Task: estimate the r2SCAN+rVV10 result for the reaction O-Ta(NtBu)(NEtMe)2* + H2O → O-Ta(NtBu)(NEtMe)(OH)* + HNEtMe (co-reactant's ligand exchange; following O-H* + Ta(NtBu)(NEtMe)3 → O-Ta(NtBu)(NEtMe)2* + HNEtMe; the grafted Ta is bonded to one O of the surface) on α-cristobalite SiO2(101) with 4.9 single silanols per nm² (1.63 nm² cell) (remark: the reference surface relaxed to a lower form).
Answer: highest occupied level of the slab (before the step, relative to vacuum) -5.30 eV, lowest unoccupied level of the slab (before the step, relative to vacuum) -0.99 eV, change in the cell's outward dipole (at the transition state, from the surface before the step) -0.14 e Å and Hirshfeld charge of the reacting Ta atom (at the transition state) 0.90 e